Within GGA-PBEsol, orthorhombic FeAu2In (Pmmm) is found to have a ΔEf of 0.06 eV/atom.